Computed values

DD-PBE0 on HSE06 geometries gives substitutional Y on the Al site complexed with substitutional Y on the Al site (Y_Al–Y_Al) in α-alumina (R-3c) (charge -1, spin 1/2, about C1 symmetry, nucleus: Al with 6 O at 1.79 to 2.05 Å, 4.91 Å from the atom with the most spin) an e²qQ/h of ²⁷Al of -12.4 MHz and a net unpaired spin inside the atomic Voronoi polyhedron of 0.009 electrons.
r²SCAN on HSE06 geometries predicts that Ir on Al's site in wurtzite AlN (P63mc) (charge 0, spin 1, about C3v symmetry, nucleus: Al with 4 N at 1.88 to 1.91 Å, 2.96 Å from the atom with the most spin, mean of 3 alike) has an e²qQ/h of ²⁷Al of -2.39 MHz and a net unpaired spin inside the atomic Voronoi polyhedron of 0.002 electrons.
DD-PBE0 on HSE06 geometries gives substitutional Lu on the Hf site complexed with substitutional Al on the Hf site (Lu_Hf–Al_Hf) in baddeleyite-type hafnium oxide (charge -1, spin 1/2, about C1 symmetry, nucleus: Al with 6 O at 1.85 to 2.16 Å, part of the defect, 1.89 Å from the atom with the most spin) (remark: this charge is never the stable one) an e²qQ/h of ²⁷Al of -3.30 MHz and a net unpaired spin inside the atomic Voronoi polyhedron of -0.005 electrons.
r²SCAN on HSE06 geometries gives substitutional Zr on the Si site complexed with substitutional Al on the Si site (Zr_Si–Al_Si) in alpha-quartz silica (charge 0, spin 1/2, about C1 symmetry, nucleus: Al with 4 O at 1.69 to 1.80 Å, part of the defect, 1.8 Å from the atom with the most spin) (remark: HSE06, which gave the structure, may spread the hole too far) an e²qQ/h of ²⁷Al of 13.9 MHz and a net unpaired spin inside the atomic Voronoi polyhedron of -0.012 electrons.
PBEsol on HSE06 geometries predicts that substitutional Sc on the Zr site complexed with substitutional Al on the Zr site (Sc_Zr–Al_Zr) in monoclinic zirconia (P21/c) (charge -1, spin 1/2, about C1 symmetry, nucleus: Al with 6 O at 1.86 to 2.05 Å, part of the defect, 2.05 Å from the atom with the most spin) (remark: this charge is never the stable one) has an e²qQ/h of ²⁷Al of 4.12 MHz and a net unpaired spin inside the atomic Voronoi polyhedron of -0.007 electrons.